| Crystal | Symmetry | System | Method | Remark | Result |
|---|---|---|---|---|---|
| diamond cubic Si | Fd-3m | As on Si's site next to B on Si's site, in its lowest form at each charge | DFT-HSE06 | - | V_rel (q = 0) -15.6 Å^3; dE_f/dε for biaxial strain in the (001) plane, tension positive, q = 0 120 meV/%; strain sensitivity of the defect formation energy under [110] uniaxial tensile stress, signed minimum over orientations (q = 0) 53 meV/%; dE_f/dε for uniaxial stress ∥ [110] (ε > 0 in tension, q = 0, max. over orientations) 59 meV/% |
| amorphous InGaZnO4 | - | O atom (bonded to 3 In and 1 Ga; 3.35 Å from the defect) at an O vacancy holding two H (charge +2; as one H on metal and a hydroxyl; the missing O was bonded to 3 In and 1 Ga; nearest metals In at 2.1 Å, In at 2.2 Å, Ga at 2.3 Å, In at 2.4 Å and Ga at 3.4 Å) | DFT-r2SCAN | such values missed their lab check; a learned potential made the glass | ¹⁷O quadrupole coupling constant (C_Q) -2.12 MHz; electric field gradient asymmetry parameter 0.32 |
| hydroxylated monoclinic HfO2(-111) surface (2.3 terminal OH/nm², 2.3 bridging OH/nm²) | - | O atom (in HMoO3; bonded to Mo, and to Hf of the surface; one of 2 alike) of the adsorbed product of the step O-MoO2Cl* + H2O → O-MoO2(OH)* + HCl (earlier: MoO2Cl2 binds at O-H and loses Cl as HCl), adsorbate coverage of 0.76 per nm² | HSE06 ΔSCF on r²SCAN+rVV10 geometries | not checked against measurements; the product may have lower forms | O 1s core-level shift with respect to Mo-bound O in gaseous MoO2Cl2 -2.51 eV |
| gas-phase DEA channel TiF4(NH3) + e⁻ → TiF3(NH3)⁻ (as loosely bound fragments) + F | - | - | r²SCAN-D4//ωB97X-D3(BJ) | not checked against measurements; a ground state's spin is unsure | reaction threshold energy from thermochemistry at 0 K 5.67 eV |
| clean InP(110) | - | reaction SiH4(g) → SiH3* + H* (dissociative adsorption; SiH3 goes to the P atom and H to the In atom) at two bonded surface atoms (bare In and bare P), 1.47 nm² cell | HSE06-D3(BJ)//r²SCAN+rVV10 | its k-points omit Γ, so the gap may be too wide | calculated E_gap (thin slab, incl. surface states, before reaction) 2.37 eV; highest occupied level of the slab relative to the vacuum level before the reaction -5.83 eV; slab LUMO energy relative to vacuum before the reaction step -3.46 eV; calculated gap between the highest occupied and lowest unoccupied levels of the thin slab at the transition state (surface states included) 2.41 eV; calculated final-state thin-slab band gap (products adsorbed, surface states included) 2.46 eV |
| methylated a-SiO2 slab modeling SiOCH, bearing 2.8 Si-CH3 groups and 1.4 OH groups per nm² | - | reaction tBuCOOH → O2CtBu* + H* (by O-H scission, opening one of the surface's Si-O bonds; tBuCOOH = pivalic acid), 1.45 nm² slab cell, gas phase at 10 Pa | transition-state theory on optB88-vdW//r²SCAN+rVV10 | r2SCAN+rVV10 missed its lab check on sticking probabilities; one patch of a glass that a learned potential made; the product can fall back, so it assumes a further step that takes 1 s; the slab may have a lower form; with estimated vibrations | log10(r_net / s⁻¹) per site at 150 °C, competing reactions neglected -4.6; log10(r_net / s⁻¹) per site at 250 °C, competing reactions neglected -6.5; log10(r_net / s⁻¹) per site at 350 °C, competing reactions neglected -7.7; log10(r_net / s⁻¹) per site at 450 °C, competing reactions neglected -8.7 |
| alpha-aluminum oxide | #167 | cobalt interstitial defect, N↑ − N↓ equivalent to 2 μB at q = +1 and 1 μB at q = 0 | DD-r²SCAN + one-dimensional multiphonon theory with HSE06 coupling | one charge is never the lowest (negative U); from an extrapolated curve; other routes probably dominate; such values missed their lab check badly, and real capture can be far faster | direct NMP electron capture cross section, 300 K, charge state +1 1.7e-22 cm² |
| Ru(0001), with a full layer of H in fcc hollows | - | reaction MoO2Cl2 → MoOCl2* + O*, 1.01 nm² cell | rev-vdW-DF2//r²SCAN+rVV10 | not checked against measurements | reaction energy with the products still adsorbed and the surface annealed, referenced to the separated reactants 0.45 eV |
| elementary step CHCN* + * → CH* + CN* on Al-terminated RuAl(100) | - | - | harmonic transition-state theory on optB88-vdW//rev-vdW-DF2 | the same calculation in rev-vdW-DF2 missed its lab check on barriers | lg(k_fwd/s⁻¹) at 200 °C -8.6; lg(k_fwd/s⁻¹) at 300 °C -4.9; lg(k_fwd/s⁻¹) at 400 °C -2.3; log10 of the reverse rate constant in s⁻¹ at 300 °C, per site at unit coverages 1.9 |
| N(CH3)2 ligand loss, Al(N(CH3)2)Cl2* → AlCl2* + N(CH3)2*, on the Al/Co-terminated (110) face of CoAl | - | - | rev-vdW-DF2 | this method puts whole depositions too far uphill | reaction energy E_rxn, non-interacting separate adsorbates 0.25 eV |
| bare W(110) substrate | - | ordered monolayer of the carboxylic acid C12H24O3 (R-COOH → RCOO* + ½ H2, R = 11-hydroxyundecyl), 4.72 molecules per square nanometre, with 1 in the computational cell | optB88-vdW on rev-vdW-DF2 geometries | not checked against measurements; noisy by about 0.05 eV | work function of the bare surface 5.07 eV |
| NaSi6 | #63 | r²SCAN geometry, a < b < c setting | PBEsol + Boltzmann transport with a constant mean free path | not checked against measurements | relative resistivity change in a transverse magnetic field (orbital effect, averaged over three axes, B times mean free path of 100 T nm) 0.94 %; relative resistivity change in a transverse magnetic field (orbital effect, averaged over three axes, B times mean free path of 1000 T nm) 39 %; ordinary (orbital) longitudinal magnetoresistance averaged over three axes at a field–mean-free-path product of 100 T nm 0.49 %; ordinary (orbital) longitudinal magnetoresistance averaged over three axes at a field–mean-free-path product of 1000 T nm 21 % |
| gaseous WCl2Br2⁺ | - | doublet, cation of: dibromodichlorotungsten | ωB97X-D3(BJ) | - | distance between the central W atom and a coordinating Cl atom 2.178 Å; distance between the central W atom and a coordinating Br atom 2.313 Å; Br–W–Br interatomic angle 111 degrees; angle between the W–Br and W–Cl bonds 107 degrees; Cl–W–Cl interatomic angle 117 degrees |
| gas-phase dissociative ionization e⁻ + SeHPh → SePh + H⁺ + 2 e⁻ | - | - | B2GP-PLYP-D3(BJ)//ωB97X-D3(BJ) | not checked against measurements | reaction threshold energy from thermochemistry at 0 K 16.58 eV |
| HCOO* on Rh(111) | - | 1.01 nm² of surface per periodic cell | RPBE//rev-vdW-DF2 | - | E_f/adsorbate (mean) at 8.9 per nm², gas references H2O, CH4 and H2 2.69 eV; E_f/adsorbate (mean) at 9.9 per nm², gas references H2O, CH4 and H2 2.99 eV |
| Al(C2H3O2)2(H2O)4⁺ (aq) | - | octahedral, singlet, ligand bound by 2 carboxyl O; ligand, in any protonation state: acetate | ωB97M-V/SMD//B3LYP-D4 with no outer waters | - | highest occupied molecular orbital (HOMO) energy -10.676 eV; LUMO energy (may be a diffuse state) 0.435 eV; continuum solvation free energy ΔG_solv -327.1 kJ mol⁻¹; dipole moment about the center of mass 12.70 D |